Computed values

## amorphous form of InGaZnO4, O atom (bonded to 2 In and 2 Zn; 3.47 Å from the defect) at an O vacancy holding one H (charge -1; as H on metal; the missing O was bonded to 1 In and 3 Zn; nearest metals In at 1.4 Å, Zn at 2.2 Å, Zn at 2.4 Å, Zn at 3.0 Å and In at 3.2 Å)
r²SCAN results
remark: not checked against measurements; a learned potential made the glass; metals trap two of the electrons, and in HSE06 such forms are almost never as stable as charge +1; includes a lasting rearrangement of the glass; without the cell's charged background, about 0.2 eV higher per unit of positive charge; with the core hole its sign may differ
initial-state oxygen 1s core-electron binding energy minus its mean value in the film without defects: -0.19 eV
O 1s binding energy shift in the initial-state approximation, relative to the same atom without the defect: -0.41 eV

## amorphous 2:1:1 indium-gallium-zinc oxide, O atom (bonded to 2 Ga and 1 Zn; 3.62 Å from the defect) at interstitial H (charge +1; as a hydroxyl; nearest metals Zn at 2.4 Å, Ga at 2.5 Å, In at 2.7 Å, Zn at 2.8 Å and Ga at 3.1 Å)
r²SCAN results
remark: not checked against measurements; a learned potential made the glass; without the cell's charged background, about 0.2 eV higher per unit of positive charge; with the core hole its sign may differ
initial-state oxygen 1s core-electron binding energy minus its mean value in the film without defects: 0.54 eV
O 1s binding energy shift in the initial-state approximation, relative to the same atom without the defect: 0.03 eV

## amorphous In-Ga mixed oxide with a molar In-to-Ga ratio of 1:1, O atom (bonded to 2 In and 1 Ga; 2.47 Å from the defect) at interstitial H (charge -1; as H on metal; nearest metals Ga at 1.8 Å, In at 2.0 Å, In at 2.7 Å, In at 3.1 Å and In at 3.4 Å)
r²SCAN results
remark: not checked against measurements; a learned potential made the glass; usually not the lowest form at this charge; includes a lasting rearrangement of the glass; without the cell's charged background, about 0.2 eV higher per unit of positive charge; with the core hole its sign may differ
initial-state oxygen 1s core-electron binding energy minus its mean value in the film without defects: -0.36 eV
O 1s binding energy shift in the initial-state approximation, relative to the same atom without the defect: -0.03 eV

## amorphous In-Zn mixed oxide with a molar In-to-Zn ratio of 1:3, O atom (bonded to 1 In and 3 Zn; 3.64 Å from the defect) at interstitial H (charge -1; as a hydroxyl; nearest metals Zn at 2.3 Å, Zn at 2.4 Å, Zn at 2.5 Å, Zn at 2.7 Å and Zn at 2.9 Å)
r²SCAN results
remark: not checked against measurements; a learned potential made the glass; it may ionize in a larger cell; metals trap two of the electrons, and in HSE06 such forms are almost never as stable as charge +1; includes a lasting rearrangement of the glass; without the cell's charged background, about 0.2 eV higher per unit of positive charge; with the core hole its sign may differ
initial-state oxygen 1s core-electron binding energy minus its mean value in the film without defects: -0.04 eV
O 1s binding energy shift in the initial-state approximation, relative to the same atom without the defect: -0.01 eV

## amorphous 1:3:6 indium-gallium-zinc oxide, O atom (bonded to 2 In and 2 Zn; 2.82 Å from the defect) at interstitial H (charge +1; as a hydroxyl; nearest metals Zn at 2.4 Å, Zn at 2.5 Å, Zn at 2.6 Å, Zn at 2.8 Å and Zn at 2.9 Å)
r²SCAN results
remark: not checked against measurements; a learned potential made the glass; includes a lasting rearrangement of the glass; without the cell's charged background, about 0.2 eV higher per unit of positive charge; with the core hole its sign may differ
initial-state oxygen 1s core-electron binding energy minus its mean value in the film without defects: -0.19 eV
O 1s binding energy shift in the initial-state approximation, relative to the same atom without the defect: -0.01 eV

## amorphous 5:1:6 indium-gallium-zinc oxide, O atom (bonded to 1 In and 2 Zn; 3.87 Å from the defect) at interstitial H (charge +1; as a hydroxyl; nearest metals Zn at 2.2 Å, Zn at 2.3 Å, Zn at 2.4 Å, In at 2.8 Å and In at 2.9 Å)
r²SCAN results
remark: not checked against measurements; a learned potential made the glass; without the cell's charged background, about 0.2 eV higher per unit of positive charge; with the core hole its sign may differ
initial-state oxygen 1s core-electron binding energy minus its mean value in the film without defects: 0.19 eV
O 1s binding energy shift in the initial-state approximation, relative to the same atom without the defect: 0.13 eV